{"formula": "cubic Al", "sg": "Fm3̄m", "case": "rhodium diffusion by exchange with a vacancy, substituting for Al, as a complex with a vacant Al site", "xc": "DFT-r2SCAN", "magnetic moment of Rh (at the transition state) [μB]": 0, "relaxation volume (at the transition state) [Å³]": -4.3, "shortest Rh-Al distance (at the transition state) [Å]": 2.41}